First-principles data

formula, space group, functional, computed band gap [eV]
In₂Al₂PSb₃, "R3m, #160", HSE06, 0.34
Rb₄TeSeS₄, "Cm, #8", SCAN+rVV10, 1.33